First-principles data

rev-vdW-DF2 gives SiH4 adsorbed on Mo(110) (remark: some starts fell apart, so it may be short-lived) a ΔZPE of adsorption of -0.03 eV, a net adsorbate charge (Bader partitioning of the electron density) of -0.67 e, a work function change upon adsorption at one adsorbate per 1.12 nm² of -0.12 eV and a top harmonic vibrational frequency of the adsorbed species of 2156 cm-1. r²SCAN+rVV10 gives wurtzite AlN with In on 33.3% of the cation sites ((0001) film at +1% biaxial strain, one quasi-random Al32In16N48 cell, uniform polarization reversal through the layered hexagonal structure) a volume per cation site at the transition state of 22.38 Å³, a saddle-point c/a ratio of 1.472 and a computed band gap (at the transition state) of 2.2 eV. harmonic transition-state theory on r²SCAN+rVV10//rev-vdW-DF2 predicts that the reaction RhCp(CO)* → Rh(CO)* + (Cp)* on Rh(211) (remark: the same calculation in rev-vdW-DF2 missed its lab check on barriers; the saddle has no imaginary mode on a rigid slab; the slab's lower magnetic state isn't used) has a decadic logarithm of the forward rate coefficient in s⁻¹ at 200 °C of 9.2, a decadic logarithm of the forward rate coefficient in s⁻¹ at 300 °C of 9.9, a decadic logarithm of the forward rate coefficient in s⁻¹ at 400 °C of 10.3 and a common logarithm of the rate constant of the back reaction in s⁻¹ per site, at 300 °C and unit coverages of 9.9. r²SCAN+rVV10 with HSE06 band edges + a hydrogenic model with r²SCAN's band mass gives Sb on Cd's site in wurtzite CdS (P63mc) (in the growth that favours it most, with chemical potentials relative to the elements of 0 eV for Sb and -1.04 eV for Cd) (remark: not checked against measurements) a formation energy in the 0 charge state with the Fermi level at the valence band maximum of 1.97 eV. r²SCAN + T-matrix and Boltzmann transport predicts that Ta(Si) in Si (neutral, 1 unpaired electron) (remark: this method missed its lab check; leaves out scattering by the defect's spin or reorientation; rough, as its electronic state depends on the k-points; sensitive to a small gap between the defect's levels) has a k_L (300 K, defect conc. 1e17 cm⁻³) of 162 W m⁻¹ K⁻¹, a lattice thermal conductivity at 300 K for a defect concentration of 1 × 10¹⁸ cm⁻³ of 149 W m⁻¹ K⁻¹, a κ_L at 300 K with 1 × 10¹⁹ defects/cm³ of 110 W m⁻¹ K⁻¹ and a κ_L at 300 K with 1 × 10²⁰ defects/cm³ of 48.9 W m⁻¹ K⁻¹. HSE06 gives N occupying the oxygen site in underdense a-InGaZnO4 (ρ = 5.53 g cm⁻³) (at an O site originally bonded to Zn at 2.07 Å, In at 2.09 Å, In at 2.15 Å, Zn at 2.17 Å) (remark: a learned potential made the glass; not checked against measurements, and a related check on crystals missed; a single hole may be bound too weakly; one site in one model) a U_eff of 0.79 eV. rev-vdW-DF2 gives a two-layer vdW heterostructure stacked AbA BcB with MoSe2 beneath WSSe (S-W-Se from the bottom) (sites lettered from the bottom, anions in capitals, strained to a common lattice) (remark: not checked against measurements) an energy of the valence band top measured from the vacuum level above of -4.748 eV and a conduction band minimum relative to the top vacuum level of -3.673 eV. scalar-relativistic CCSD(T) predicts that an isolated system of one neutral boron atom and one neutral arsenic atom (lowest electronic state found, relative to the separate atoms) (remark: not checked against measurements) has an E_int at R = 0.8 Å of 74.05 eV, an E_int at R = 0.9 Å of 47.07 eV, an E_int at R = 1 Å of 29.60 eV, an E_int at R = 1.1 Å of 17.80 eV, an E_int at R = 1.2 Å of 9.812 eV and an E_int at R = 1.3 Å of 4.546 eV. ωB97M-V//ωB97X-D3(BJ) gives anion dissociation (CF3CN⁻ → CF2CN⁻ + F, gas phase) (parent molecule: trifluoroacetonitrile) (remark: not checked against measurements) a 0 K dissociation energy of 3.13 eV. HSE06 gives v(Ga) in GaAs (charge -1, spin 1, about C3v symmetry, nucleus: As with 4 Ga at 2.45 to 2.47 Å, 4.12 Å from the atom with the most spin, mean of 3 alike) (remark: probably depends on the cell's size; the isotropic part lacks core polarization; in a test radical the isotropic part was over 25% off the all-electron value) a ⁷⁵As isotropic hyperfine coupling constant a_iso of 4.80 MHz and a ⁷⁵As anisotropic HFCC (A∥ − A_iso)/2 of 5.96 MHz. r²SCAN predicts that an Ga atom inserted into amorphous Al2O3 (mean over cells' lowest sites) (remark: not checked against measurements; a learned potential made the glass) has a (3+/1+) transition level above the valence band of 1.80 eV. rev-vdW-DF2//r²SCAN+rVV10 predicts that AlMe3 adsorbed on hydroxylated MgO(111), with 13.1 bridging OH per nm² (coverage 1.09 per nm², intact) (remark: not checked against measurements) has an adsorption energy with respect to half a free trimethylaluminum dimer of -1.03 eV. PBE0-D3(BJ) on r²SCAN+rVV10 geometries predicts that the reaction Si-O + H2O → Si-OH + H-O of one molecule with one Si-O bond in vitreous MgSiO3 (mean over 3 typical bonds) (remark: the same calculation in r2SCAN+rVV10 missed its lab check on reaction energies; a learned potential made the glass; the search is unsure in glasses with a metal; at some sites the attacked bond doesn't fully break) has a net reaction energy E_rxn (reference: molecule in vacuum and empty glass matrix, negative values favorable) of 0.70 eV. rev-vdW-DF2 on r²SCAN+rVV10 geometries gives one Ar atom in vitreous Nb2O5 (at one cell's lowest site, centred 2.72 Å from the nearest atom of the undisturbed glass, closest contact Ar to O 2.87 Å) (remark: not checked against measurements; a learned potential made the glass) a solution energy (relative to the free gas, negative if bound) of 0.18 eV. transition-state theory on CCSD(T)//PBE0-D3(BJ) with Lindemann falloff gives the gas-phase reaction Al(CH3CH(CH3)O)(N(CH3)2)2 → AlH(CH3CH(CH3)O)(N(CH3)2) + CH3NCH2 (remark: the same calculation in ωB97M-V missed its lab check on main-group rates) a log10 of the first-order rate constant in s⁻¹ at 300 °C under 100 Pa of N2 of -3.3. LAK on r²SCAN geometries predicts that a Ga atom (bonded to 5 O at 1.89 to 1.99 Å) in amorphous In-Ga oxide (In:Ga = 1:2) (defect-free, quenched sample 2) (remark: such values missed their lab check; a learned potential made the glass) has a C_Q (e²qQ/h) of ⁷¹Ga of -17.0 MHz. HSEsol predicts that Mg(Al) in rhombohedral AlLaO3 (in its lowest form at each charge) (remark: rough, as the host's stress is far from linear; not checked against measurements) has an Ω_rel at q = 0 of 7.2 Å³. RPBE gives a symmetric Σ = 11 [1-10] tilt boundary on the (113) plane of b.c.c. W (remark: the same calculation in r2SCAN missed its lab check) a GBE (grain boundary energy) of 2.298 J/m². HISS gives near-interfacial H_i defect in an a-Al2O3/a-InGa3Zn2O8 stack (2.6 Å into the amorphous Al2O3 from interface 1, bonded to 1 O at charge +1, bonded to 1 Al at charge -1) (remark: one site in one model; one charge is only metastable; the same calculation in HSE06 missed its lab check) an E_t − E_v (+1/0), a-InGa3Zn2O8 of 6.38 eV and an E_t − E_v (+1/-1), a-InGa3Zn2O8 of 4.62 eV. ωB97X-D3(BJ) gives gaseous WO2H2 (name: dihydridodioxotungsten) a Hirshfeld charge on W of 0.78 e, a per-atom O Hirshfeld charge of -0.30 e and a per-atom H Hirshfeld charge of -0.09 e. ωB97X-D3(BJ) gives gaseous Pd(OH)2⁻ (doublet, anion of: dihydroxopalladium) an energy of zero-point vibrations of 0.673 eV, a smallest harmonic wavenumber of 101 cm-1 and a highest ν_harm of 3855 cm-1. TASK on r²SCAN geometries predicts that ZnO in the P63mc structure containing 5.9×10²⁰ aluminum impurities per cubic centimeter on 1.39% of the zinc lattice positions (periodic array of neutral dopants, at the undoped r2SCAN lattice, no spin-orbit coupling) (remark: not checked against measurements) has a Fermi energy measured from the bottom of the conduction band of 0.786 eV. TASK on r²SCAN+rVV10 geometries predicts that a ferroelectric o-phase (Pca21) Hf0.5Zr0.5O2 (001) layer between two grounded Mo (110) contacts (8 cation planes thick, ordered alloy, bcc Mo strained to fit the film, abrupt single-domain model, polarization counted from cubic fluorite, with Nb in place of all the outermost cations and 1/2 O added for each outermost cation at its top interface) (remark: not checked against measurements) has a change in mean electron barrier of both interfaces on polarization reversal (P_up − P_down) of -0.11 eV. r²SCAN on HSE06 geometries predicts that Ti(Hf) in ordered Hf0.5Zr0.5O2 (Pc, monoclinic) (polar orthorhombic phase, Hf and Zr in alternate (001) planes, charge -2, spin 1, about C1 symmetry, nucleus: O with 2 Zr at 2.03 to 2.17 Å and 1 Hf at 2.10 Å, 3.59 Å from the atom with the most spin) has a ¹⁷O quadrupole coupling constant of 1.20 MHz and a Voronoi spin population of the atom of 0.014 electrons. r²SCAN gives Ar trapped at a vacancy of N in TiN (Fm-3m) (Ar next to 6 Ti and 12 N) a partial charge on argon from Bader analysis of -0.23 e and a V_Bader(Ar) of 14.0 Å³. scalar-relativistic CCSD(T) predicts that an isolated system of one neutral zinc atom and one neutral niobium atom (lowest electronic state found, head-on collision, by centre-of-mass energy) (remark: not checked against measurements; less sure, as one determinant describes the pair poorly) has an internuclear separation at closest approach for E = 10 eV of 1.625 Å. B2GP-PLYP-D3(BJ)//ωB97X-D3(BJ) gives the gas-phase ion-pair formation e⁻ + SiH3CH2SiH2Me → SiH2Me⁻ + CH2SiH3⁺ (rearranged) + e⁻ (parent molecule: 1,3-disilabutane) (remark: not checked against measurements) a 0 K thermochemical limit for the reaction of 9.66 eV. scalar-relativistic r²SCAN gives an isolated system of one neutral scandium atom and one neutral rhodium atom (lowest electronic state found, classical scattering by the repulsive part of the potential, Rh striking Sc at rest, by laboratory energy) (remark: not checked against measurements) a −(1/N)(dE/dx)_n at E = 329 eV of 508 eV Å², a −(1/N)(dE/dx)_n at E = 987 eV of 990 eV Å², a −(1/N)(dE/dx)_n at E = 3289 eV of 1870 eV Å² and a −(1/N)(dE/dx)_n at E = 9867 eV of 2830 eV Å². HSE06 gives interstitial Si in HfO2 (Pca21) (remark: the guest may have taken a host atom's site) a shortest Si–Hf bond length, q = -4 of 2.45 Å. r²SCAN predicts that W occupying Si sites at the coincidence-lattice interface of tetragonal WSi2(110) against N-terminated TiN(111) (substituting on the most open Si site, one antisite atom per 0.71 nm², matched at 4:9 surface cells, rotated by 0.2°, TiN strained by 1.2% and 0.4%) (remark: not checked against measurements; an idealized interface, with no sites tried inside the TiN; the antisite atom relaxes over 1 Å off that site) has an impurity segregation energy with respect to a substitutional lattice site in bulk WSi2 (negative if bound) of -2.33 eV. r²SCAN ΔSCF on r²SCAN+rVV10 geometries predicts that a C atom (in C6H18HfN3; bonded to 3 H and N; one of 6 alike) of the adsorbed product of the step O-H* + Hf(NMe2)4 → O-Hf(NMe2)3* + HNMe2 on hydroxylated wurtzite ZnO(0001) (5.6 bridging OH/nm²) (coverage 0.92 per nm²) (remark: not checked against measurements; the slab has an unscreened polarization field; the product may have lower forms) has a C 1s BE shift from C attached to 3 H and one N in TDMAHf vapor of -1.94 eV, an initial-state C 1s CLS vs C bonded to 3 H and N in Hf(NMe2)4(g) of -1.10 eV and a screening component of ΔE_B(C 1s) vs. C bound to 3 H and N in TDMAH vapor of -0.84 eV. transition-state theory on rev-vdW-DF2//r²SCAN+rVV10 gives the reaction O-H* + RuO4 → O-RuO3(OH)* on Cu2O(100) with 5.6 bridging OH per 100 Å² (model for the native oxide on copper) (1.43 nm² cell, gas at 10 Pa) (remark: this method missed its lab check on sticking probabilities; a lower path may exist; a structure isn't fully relaxed; its electronic state is in doubt; the path was followed in a higher electronic state) a log10(k_rev/s⁻¹) at 250 °C of 8.3.